Simulation summary

Li2TlBr5 (space group Cm), (010) surface by r2SCAN+rVV10 (remark: perhaps lowered by a distortion) => surface energy 0.21 J m⁻²